DFT results

## AgS3SrY (Cmcm, orthorhombic)
r2SCAN results
valence-band separation Ev1 − Ev2: 0.00 eV